Computed values

Task: estimate the rVV10 result for a sheet of In2S2Se in R-3m (1 layer).
Answer: E$_{form}$ -0.51 eV atom⁻¹

Task: estimate the DFT-HSE06 result for Sr$_{2}$Ni$_{3}$ in Cmce, no. 64 (remark: doubtful: it includes the strain energy of another functional's geometry).
Answer: E$_{form}$ 0.07 eV atom⁻¹

Q: What does DFT-r2SCAN give for Pt$_{3}$Sn$_{4}$ in C2/m, no. 12?
A: The E$_{form}$ is -0.47 eV atom⁻¹.

Task: estimate the DFT-PBEsol result for MnNi$_{2}$ in I4$_{1}$/amd, no. 141.
Answer: E$_{form}$ -0.04 eV atom⁻¹

Task: estimate the DFT-r2SCAN result for Zr$_{3}$Pd$_{4}$Sb$_{4}$ in I$\bar{4}$2m, no. 121.
Answer: E$_{form}$ -0.84 eV atom⁻¹

Task: estimate the DFT-r2SCAN result for Ru$_{4}$AuAl$_{5}$ in P4/mmm, no. 123.
Answer: E$_{form}$ -0.70 eV atom⁻¹

Q: What does DFT-HSE06 give for Ca2Mg3La in P4/mmm (remark: doubtful: it includes the strain energy of another functional's geometry)?
A: The E$_{form}$ is -0.10 eV atom⁻¹.

Q: What does SevenNet-0+D3(BJ) (machine-learned potential) give for MgCd$_{2}$Se$_{3}$ in C2/m, no. 12?
A: The E$_{form}$ is -0.76 eV atom⁻¹.